| formula | case | theory | remark | infrared intensity per cell for polarization perpendicular to the surface [km/mol] |
|---|---|---|---|---|
| α-cristobalite SiO2(101) with 4.9 NH2 per nm² | band of the rock of NH2 bonded to Si (mixed with the motion of the slab's own bonds; Si-N stretch of NH2 bonded to Si; 4 modes per cell) at the reacting site after the step N-H* + HfCl4 → N-HfCl3* + HCl, 1.6 nm² cell | DFT (PBEsol) | not checked against measurements; one of several forms of this termination; the product may have lower forms | 68 |